Calculated properties

| formula | space group | case | functional | remark | result | experiment |
|---|---|---|---|---|---|---|
| orthorhombic ordered Sn0.5Si0.5O2 | Cmmm | Si_{Sn}^× center, 24-atom cell, from the pure elements | PBEsol | - | formation energy -2.67 eV | - |
| orthorhombic FeSb2(001) | Pnnm | 5.0 Å film | PBE | - | density of electronic states g(E) within roughly 0.2 eV on either side of the Fermi level 0.744 states/eV per atom; near-E_F spin polarization -42.04 %; largest local spin magnetic moment μ_spin 1.942 μB | - |
| Te | - | (0001) slab, about 14 Å thick | HSE06 | - | calculated energy gap 0.00 eV | - |
| RuCoNi2Si8 | P2/m | Cu substituting for Ni (site 2 of 2), 1 in 4 | PBE | - | substitutional energy 1.50 eV | - |
| cubic YB6(111) | Pm-3m | 11.8 Å film | optB88-vdW | doubtful: it includes the strain energy of another functional's geometry | surface energy σ 1.47 J m⁻² | - |
| Ge2MoSiO6 | - | sheet | PBEsol | - | largest local spin magnetic moment μ_spin 1.573 μB | - |
| monoclinic Ga2AsN(010) | Cm | 16.0 Å film | PBE | - | EA 4.05 eV | - |
| monoclinic AlBN2 | Cm | Cd_{Al} center, 12.5% Cd | PBE | - | cell parameter a 5.915 angstrom; unit cell dimension b 2.698 angstrom; length of lattice vector c 4.914 angstrom; avg. dopant–NN distance (4 neighbors) 2.195 angstrom; relative change in mean atomic volume 4.068 % | - |
| 4Hb-TaSe2 | - | two-dimensional (2D) nanosheet, 2 layers | PBE+D3(BJ) | - | calculated energy gap 0.00 eV | bulk TaSe2 (phase not stated): band gap = 0 eV (a metal, no gap) |
| ordered HfTe0.75Se1.25 | - | two-dimensional (2D) nanosheet | PBE | - | average nearest-neighbor distance ⟨d_NN⟩ 2.734 angstrom; thickness between the outermost atoms 3.728 angstrom; cell parameter a 7.655 angstrom; unit cell dimension b 13.32 angstrom; mean Se–neighbor distance (3 nearest neighbors) 2.688 angstrom; mean Te–neighbor distance (3 nearest neighbors) 2.900 angstrom | - |
| wurtzite BeTe | P63mc | (11-20) surface, 4.0 Å film | PBE | - | ionisation energy 5.92 eV | - |
| tetragonal BaZn2P2(101) | I4/mmm | 11.4 Å film | PBEsol | - | average nearest-neighbor distance ⟨d_NN⟩ 2.570 angstrom; z_max − z_min of the slab's atomic positions 10.27 angstrom; shortest interatomic distance 2.308 angstrom | - |